Simulation summary

r²SCAN predicts that CaO₆Ra₂Re [Fm-3m, #225] has a Ra 6d partial density of states at the Fermi level per eV per Ra atom of 0.079, a Ca 3d partial density of states at the Fermi level per eV per Ca atom of 0.11, a Re 5d partial density of states at the Fermi level per eV per Re atom of 1.87 and an O 2p partial density of states at the Fermi level per eV per O atom of 0.19.